compound, symmetry, system, method, remark, result
a free-standing (-111) film of 5 cation layers cut from monoclinic (P21/c) ZrO2, -, bare, PBEsol on r2SCAN+rVV10 geometries, not checked against measurements, surface energy (mean of both faces) 1.08 J/m2; energy relative to the bulk monoclinic (P21/c) phase 299.7 meV per cation; magnitude of the difference between its faces' vacuum levels 0.00 eV
"Pt(MeCp)Me3 adsorbed on TiN(111), with a full layer of O in the places of the next N, and H on one O in three", -, "coverage 1.08 per nm², intact", vdW-DF2, not checked against measurements; an idealized termination, adsorption energy (negative if bound) -0.76 eV
BaCu8P4, I4/m, r2SCAN structure, HSE06 + Boltzmann transport with a constant mean free path, the same calculation in r2SCAN missed its lab check; so anisotropic that a polycrystal's value can lie far from the mean, apparent carrier density from the size of the mean Hall coefficient at 295 K 1.44 ×10²² cm⁻³; Hall mobility at 295 K per nm of mean free path 2.00 cm²/(V s)
amorphous In-Zn-O with In:Zn = 1:3, -, "O atom (bonded to 2 In and 2 Zn at 1.99 to 2.19 Å), defect-free, quenched sample 4", r2SCAN with semicore states, such values missed their lab check; a learned potential made the glass, quadrupole coupling C_Q of ¹⁷O 1.55 MHz
gaseous HF, -, name: hydrogen fluoride, ωB97M-V//ωB97X-D3(BJ), -, F 2p share of the orbital emptied by vertical ionization 100 %; root-mean-square radius of the orbital emptied by vertical ionization 0.7 Å
gaseous LaCl2(NEtMe), -, name: dichloro(ethylmethylamido)lanthanum, ωB97M-V//ωB97X-D3(BJ), -, La 6s share of the extra electron's orbital in the relaxed anion 43 %; La 5d share of the extra electron's orbital in the relaxed anion 38 %; share of the extra electron's orbital in the relaxed anion that lies outside the free atoms' occupied shells 18 %; root-mean-square radius of the extra electron's orbital in the relaxed anion 2.6 Å
amorphous InGaZnO4 (a-InGaZnO4), -, "O atom (bonded to 3 In and 1 Zn; 2.98 Å from the defect) at an O vacancy holding one H (charge -1; as H on metal; the missing O was bonded to 2 In and 2 Zn; nearest metals In at 2.0 Å, Zn at 2.0 Å, In at 2.5 Å, Zn at 2.8 Å and Ga at 3.6 Å)", LAK on r2SCAN geometries, "such values missed their lab check; a learned potential made the glass; it may ionize in a larger cell; metals trap two of the electrons, and in HSE06 such forms are almost never as stable as charge +1; the sign means little, as η is near 1", quadrupole coupling C_Q of ¹⁷O 2.32 MHz
"freestanding (101)-oriented HfO2 thin film 8 cation layers thick, cut from the ferroelectric orthorhombic Pca2_1 phase", -, "polar axis c, at -1.5% biaxial strain, bare, faces named by its polarization as cut", r2SCAN+rVV10, "not checked against measurements; the film left that phase as it relaxed, and what it became depends on the search", spacing between cation layers 7 and 8 (counted from the polarization's positive face) 1.668 Å
V_O in TiN(001)/m-HfO2(010)/TiN(001) with 3.7×10¹⁴ cm⁻² extra O, -, "4.3 Å from the electrode's outer plane at interface 2, in the monoclinic HfO2, at a site bonded to 4 Hf, 9.4×10¹³ per cm²", HSE06, one site in one model; includes a wider rearrangement of the stack; not checked against measurements, "formation energy at the electrode's Fermi level (against O2 molecules) 5.44 eV; scavenging energy to move this site's O into the electrode (negative if favourable) (on an inner site of the electrode's N, which is pushed towards the interface or into it) 6.46 eV; scavenging energy to move this site's O into the electrode (negative if favourable) (in a vacancy of N that the electrode already has) 1.63 eV; energy to move this site's O to the nearer interface (negative if favourable) 3.20 eV"
gas-phase dissociation IrCp(chd) → Ir(chd) + Cp, -, "chd: 1,3-cyclohexadiene", ωB97M-V//ωB97X-D3(BJ), not checked against measurements, bond dissociation energy at 0 K 5.57 eV
bare W(110), -, "tris(dimethylamino)silane adsorbed on a full inhibitor layer of butanethiol (bound by BuSH → C4H9* + S* + ½ H2; 2.7 per nm²), 1.48 nm² cell, gas at 10 Pa", transition-state theory on optB88-vdW//r2SCAN+rVV10, not checked against measurements; with estimated vibrations, "log10 of the equilibrium fractional coverage by the intact molecule, ignoring reactions (250 °C) -4.6"
SrAuSi3, I4mm, r2SCAN structure, r²SCAN, -, "product ρλ of resistivity and mean free path (constant mean free path, along a) 13.7 ×10⁻¹⁶ Ω m²; product ρλ of resistivity and mean free path (constant mean free path, along c) 53.2 ×10⁻¹⁶ Ω m²; product ρλ of resistivity and mean free path (constant mean free path, from the conductivity's mean over directions) 18.2 ×10⁻¹⁶ Ω m²"
the reaction Ru(Me-amd)2(CO)2(g) → Ru(s) + 9/2 C(s) + CO2(g) + 2 N2(g) + 9/2 CH4(g), -, "Me-amd: N,N'-dimethylacetamidinate", r2SCAN+rVV10//rev-vdW-DF2, "this method missed its lab check, putting depositions too far uphill", electronic reaction energy -3.40 eV; reaction free energy with each gas at 1 bar (200 °C) -7.71 eV; reaction free energy with each gas at 1 bar (300 °C) -8.51 eV; reaction free energy with each gas at 1 bar (400 °C) -9.29 eV
a-In–Ga–Zn–O with cation ratio In:Ga:Zn = 4:2:3, -, "In atom (bonded to 6 O; 3.50 Å from the defect) at an O vacancy (charge 0; the missing O was bonded to 2 In and 1 Ga; nearest metals Ga at 1.6 Å, In at 1.8 Å, In at 1.9 Å, In at 3.1 Å and Ga at 3.3 Å)", r²SCAN, not checked against measurements; a learned potential made the glass; with the core hole its sign may differ, initial-state In 1s binding-energy shift (relative to its element's mean in the defect-free film) -0.01 eV; initial-state In 1s binding-energy shift (relative to the same atom without the defect) 0.02 eV
"reaction in water in which HF, acting with HCl, cleaves the Si–O bond of a Si(OH)2F-OSiH3 cluster used to model SiO2", -, "3 further explicit waters, etchant at 1 mol/L, its parts already together, associative path", PBE0-D3(BJ)/SMD//B3LYP-D4, this method missed its lab check, "Gibbs energy barrier at 25 °C (largest rise from the reactants or any minimum reached first) 48.9 kJ/mol; log10 of the Eyring rate per bond in s⁻¹ (25 °C, 1 mol/L of preassociated etchant) 4.2"
nitrided SiO2/Si(001), -, Si atom (bonded to 1 H at 1.46 Å and 3 O at 1.63 Å; 5.8 Å into the amorphous SiO2 from the interface) in a stack, HSE06 ΔSCF, atoms' shifts narrowly missed their lab check; one small model of the interface; the frozen core made Si's shifts 12% too large in test molecules; includes this model's interface dipole, core-level Si 2p binding-energy shift (relative to the mean line inside the Si) 3.46 eV
"Hf0.5Zr0.5O2 (polar orthorhombic, Pca2_1) co-doped with La on 6.25% and Al on 6.25% of cation sites, with charge-compensating vacancies on 3.12% of the O sublattice", -, "stress-free, one quasi-random Hf14Zr14La2Al2O62 cell", r2SCAN+rVV10, the polar phase is strongly distorted, volume per cation site 33.94 Å³; mean polar displacement of the anions from their fluorite sites 0.179 Å
β-phase Si3N4 (0001) surface with areal densities of 6.0 NH2/nm² and 6.0 NH/nm², -, "band of the wag of NH2 bonded to two Si (one mode per cell) at the reacting site before the step N-MoCl4* + NH3 → N-MoCl3(NH2)* + HCl (earlier: MoCl5 binds at N-H and loses Cl as HCl; one surface proton had also moved), 1.5 nm² cell", r2SCAN+rVV10, such values missed their lab check in r2SCAN+rVV10, harmonic wavenumber 1245 cm-1; harmonic wavenumber with D in place of H 956 cm-1
(CH3)2NNH2 on the (111) surface of nickel, -, -, detailed balance with unit sticking on optB88-vdW//rev-vdW-DF2, the same calculation in rev-vdW-DF2 missed its lab check on binding energies, log10 of the desorption rate constant in s⁻¹ (200 °C) 3.0; log10 of the desorption rate constant in s⁻¹ (300 °C) 5.5; log10 of the desorption rate constant in s⁻¹ (400 °C) 7.3
a 2-atom Pd cluster on Mo(110), -, "lowest form found, unreacted with the surface", RPBE, the same calculation in r2SCAN+rVV10 missed its lab check; this method wrongly makes the bulk metal magnetic, energy per atom relative to the bulk metal -0.69 eV
bare NiAl(110), -, "F atom (bonded to C) of intact adsorbed CF, coverage 1.08 per nm²", r2SCAN on r2SCAN+rVV10 geometries, "at best metastable, as a reacted form is lower", "Bader charge of F (ground state) -0.65 e; Bader charge of F (with the core hole, counting its charge) 0.00 e; adsorbate's gain of Bader electrons with the core hole (which overstates the charge transfer) 0.74"
separation of gas-phase In(PH3) into neutral In and PH3 fragments, -, -, r2SCAN-D4//ωB97X-D3(BJ), not checked against measurements, bond dissociation energy at 0 K 0.20 eV
a-In–Ga–Zn–O with cation ratio In:Ga:Zn = 2:1:1, -, "O atom (bonded to 2 In and 1 Ga; 2.66 Å from the defect) at an O vacancy (charge 0; the missing O was bonded to 2 In and 2 Zn; nearest metals Zn at 1.6 Å, Zn at 1.9 Å, In at 2.1 Å, In at 2.5 Å and Ga at 3.4 Å)", r²SCAN, such values missed their lab check; a learned potential made the glass, quadrupole coupling C_Q of ¹⁷O 5.82 MHz; field-gradient asymmetry η 0.58
elementary step C2H5* + * → C2H4* + H* on Al3Ti(110) with Al termination, -, -, rev-vdW-DF2, this method missed its lab check, activation barrier from the adsorbed reactant 1.28 eV